First-principles data

Formula; Case; Functional; Remark; Result
SiH(NMe2)3 adsorbed on bare Ru(0001); molecular adsorption, coverage 0.99 nm⁻²; r2SCAN+rVV10; at best metastable, as a reacted form is lower in r2SCAN+rVV10; "shortest bond from adsorbate N to surface Ru 2.23 Å; largest change in Si-N bond length on adsorption 0.090 Å; largest change in C-N bond length on adsorption 0.041 Å; largest change in Si-H bond length on adsorption 0.031 Å"
clean Mo(110) surface; "reaction BuCHCH2 → C6H11* + H* (by C-H scission; BuCHCH2 = 1-hexene), 1.12 nm² surface unit cell"; rev-vdW-DF2//r2SCAN+rVV10; not checked against measurements; reaction energy (from the separated reactants to the adsorbed products) -2.53 eV
amorphous SiO2 surface bearing 4.1 OH groups per nm²; "reaction C2F3O2* + H* → CF3COOH at a full inhibitor layer of CF3COOH (bound by CF3COOH + OH* → C2O2F3* + H2O; 3.4 per nm²), 1.45 nm² surface unit cell"; transition-state theory on HSE06-D3(BJ)//r2SCAN+rVV10; "r2SCAN+rVV10 missed its lab check on layers' densities and losses; one patch of a glass that a learned potential made; the adsorbed product is no minimum; the slab has a lower form"; "Arrhenius activation energy of desorption of the gaseous product (250 °C) 0.48 eV; log10 of the rate constant of desorption of the gaseous product in s⁻¹ (250 °C) 12.6"
single adsorbed platinum atom on a pseudomorphic platinum double layer supported on Ir(111); -; r2SCAN+rVV10; the added element's arrangement is assumed; "distance to the nearest Pt atom (at its lowest site) 2.56 Å; height above the clean surface's outermost atom (at its lowest site) 1.97 Å; Bader charge (at its lowest site) -0.01 e; magnitude of its Hirshfeld spin moment (at its lowest site) 0.00 μB; energy in the hcp hollow less that in the fcc hollow 0.153 eV"